Computed values

| compound | system | functional | remark | result |
|---|---|---|---|---|
| clean Mo(110) + 4.8 H/nm² | recoil ejection of Mo from the surface, kick along the outward normal to the Mo atom, which has 10 Mo-Mo and 2 Mo-H bonds to the surface and lies 1.10 Å below the highest atom, 0.84 nm² cell at 0 K, one trajectory after a recoil of 8.122 eV | r²SCAN molecular dynamics | - | magnetic moment within the Mo's atomic spheres (at 13.99 fs) 0.00 μB; magnetic moment within the Mo's atomic spheres (at 27.19 fs) 2.28 μB; magnetic moment within the Mo's atomic spheres (at 42.59 fs) 3.01 μB; magnetic moment within the Mo's atomic spheres (at 60.19 fs) 3.70 μB; magnetic moment within the Mo's atomic spheres (at 79.99 fs) 4.11 μB; magnetic moment within the Mo's atomic spheres (at 106.39 fs) 4.31 μB |
| titanium at a Σ = 7 (111) twist boundary in an fcc copper bicrystal | solute at the Cu site with the most free volume, 1 atom per 1.16 nm² | DFT (r2SCAN) | this method missed its lab check | segregation energy from a substitutional site in bulk Cu (negative if bound) -0.21 eV |
| amorphous InGaZnO4 (cooled at 3 K/ps) | O atom (bonded to 1 In, 1 Ga and 1 Zn at 1.81 to 2.05 Å), defect-free, quenched sample 3 | HSE06 on r²SCAN geometries | such values missed their lab check; a learned potential made the glass | quadrupole coupling C_Q of ¹⁷O 5.82 MHz |
| cyclo-C(CC)CCHCHCH/CoAl(110) (Al/Co termination) | - | rev-vdW-DF2 | - | net Bader charge on the adsorbate -1.88 e; work function change on adsorption (one adsorbate per 0.91 nm²) -0.25 eV; highest harmonic wavenumber of the adsorbate 3131 cm-1 |
| single adatom of Mo on Ru(0001) with one quarter of its top-layer sites taken by Au | - | transition-state theory on PBEsol with r²SCAN+rVV10's prefactor | not checked against measurements; the added element's arrangement is assumed | rate per path of hopping in the easiest direction (25 °C) 6.7e-19 s⁻¹; rate per path of hopping in the easiest direction (100 °C) 1.1e-12 s⁻¹; rate per path of hopping in the easiest direction (250 °C) 1.3e-05 s⁻¹; rate per path of hopping in the easiest direction (400 °C) 0.11 s⁻¹ |
| a single Ir adatom on Co(10-10) | - | transition-state theory on r²SCAN+rVV10 with RPBE's prefactor | this method missed its lab check on barriers; the prefactor is assumed, and may be tenfold off | rate per path of exchange with a surface atom (25 °C) 0.029 s⁻¹; rate per path of exchange with a surface atom (100 °C) 18 s⁻¹; rate per path of exchange with a surface atom (250 °C) 27000 s⁻¹; rate per path of exchange with a surface atom (400 °C) 1.6e+06 s⁻¹ |
| gas-phase reaction SiI(OMe)3 → SiI(OMe)2 + OMe | - | ωB97M-V//PBE0-D3(BJ) | not checked against measurements | bond dissociation enthalpy at 298 K 496.4 kJ/mol; Gibbs energy of reaction at 298 K and 1 bar 440 kJ/mol; Gibbs energy of reaction at 500 K and 1 bar 401 kJ/mol; Gibbs energy of reaction at 700 K and 1 bar 363 kJ/mol |
| a-In–Ga–Zn–O with cation ratio In:Ga:Zn = 1:4:1 | O atom (bonded to 1 In and 2 Ga; 3.20 Å from the defect) at an O vacancy (charge 0; the missing O was bonded to 3 Ga; nearest metals Ga at 1.5 Å, Ga at 1.7 Å, Ga at 2.3 Å, Ga at 3.1 Å and Zn at 3.1 Å) | DFT (r2SCAN) | not checked against measurements; a learned potential made the glass; with the core hole its sign may differ | initial-state O 1s binding-energy shift (relative to its element's mean in the defect-free film) 0.23 eV; initial-state O 1s binding-energy shift (relative to the same atom without the defect) -0.25 eV |